First-principles data

trigonal Ti<sub>5</sub>SSe<sub>5</sub>Te<sub>4</sub> (P3m1, #156) / HSE06+D3(BJ) / density of states N(E) averaged over approximately E<sub>F</sub> ± 0.4 eV 0.286 states/eV per atom